## tetragonal YHf2Pt2 (I4/mmm)
r2SCAN results
electric field gradient Vzz at Hf: 12.4 ×10²¹ V/m²
absolute value of eQV_zz/h at the hafnium nucleus: 1009 MHz
highest nuclear quadrupole resonance frequency of hafnium: 216 MHz

## Ba4NiOs2O12 (R-3m)
r²SCAN+U results
electric field gradient Vzz at Os: -5.63 ×10²¹ V/m²
asymmetry parameter η of the Os EFG tensor: 0.00

## trigonal CaTiIrO6 (P-31c)
r2SCAN results
electric field gradient Vzz at Ir: 2.50 ×10²¹ V/m²
asymmetry parameter η of the Ir EFG tensor: 0.18
absolute value of eQV_zz/h at the iridium nucleus: 49.3 MHz
highest nuclear quadrupole resonance frequency of iridium: 24.8 MHz

## tetragonal Pd9AuZn2 (P4/mmm)
r2SCAN results
electric field gradient Vzz at Au: 1.30 ×10²¹ V/m²
asymmetry parameter η of the Au EFG tensor: 0.00
absolute value of eQV_zz/h at the gold nucleus: 17.2 MHz
highest nuclear quadrupole resonance frequency of gold: 8.59 MHz

## tetragonal La2OsAgC (P4/mmm)
r2SCAN results
electric field gradient Vzz at Os: -91.4 ×10²¹ V/m²
asymmetry parameter η of the Os EFG tensor: 0.00

## tetragonal SrPt2CuAl (I-4m2)
r2SCAN results
electric field gradient Vzz at Pt: -17.5 ×10²¹ V/m²
asymmetry parameter η of the Pt EFG tensor: 0.43

## trigonal SrNiIrO6 (P312)
r²SCAN+U results
electric field gradient Vzz at Ir: 10.2 ×10²¹ V/m²
asymmetry parameter η of the Ir EFG tensor: 0.06
absolute value of eQV_zz/h at the iridium nucleus: 202 MHz
highest nuclear quadrupole resonance frequency of iridium: 101 MHz

## tetragonal Cs2Rb5Au3O2 (I4/mmm)
r2SCAN results
electric field gradient Vzz at O: -0.022 ×10²¹ V/m²

## triclinic HgPuI3 (P-1)
r²SCAN+rVV10 results
electric field gradient Vzz at Hg: -6.00 ×10²¹ V/m²
asymmetry parameter η of the Hg EFG tensor: 0.72
absolute value of eQV_zz/h at the mercury nucleus: 56.1 MHz
highest nuclear quadrupole resonance frequency of mercury: 30.4 MHz

## tetragonal Ca2Rh3IrSn4 (P-4m2)
r2SCAN results
electric field gradient Vzz at Ir: 8.78 ×10²¹ V/m²
asymmetry parameter η of the Ir EFG tensor: 0.00

## trigonal Rb3Ag2HgF9 (P-3m1)
r2SCAN results
electric field gradient Vzz at Hg: 4.58 ×10²¹ V/m²
asymmetry parameter η of the Hg EFG tensor: 0.32
absolute value of eQV_zz/h at the mercury nucleus: 42.8 MHz
highest nuclear quadrupole resonance frequency of mercury: 21.8 MHz

## tetragonal ZrPdPt2 (P4/mmm)
r2SCAN results
electric field gradient Vzz at Pt: -12.6 ×10²¹ V/m²
asymmetry parameter η of the Pt EFG tensor: 0.64

## monoclinic Pt2Ge5 (C2/c)
r2SCAN results
electric field gradient Vzz at Pt: -5.88 ×10²¹ V/m²
asymmetry parameter η of the Pt EFG tensor: 0.84

## tetragonal CaRhPtGa2 (P4/nmm)
r2SCAN results
electric field gradient Vzz at Pt: -5.67 ×10²¹ V/m²
asymmetry parameter η of the Pt EFG tensor: 0.00

## tetragonal Nb6WPt (I4/mmm)
r2SCAN results
electric field gradient Vzz at Pt: -4.53 ×10²¹ V/m²
asymmetry parameter η of the Pt EFG tensor: 0.00

## hexagonal CrFeIr (P-6m2)
r2SCAN results
electric field gradient Vzz at Ir: -19.1 ×10²¹ V/m²
asymmetry parameter η of the Ir EFG tensor: 0.00
absolute value of eQV_zz/h at the iridium nucleus: 376 MHz
highest nuclear quadrupole resonance frequency of iridium: 188 MHz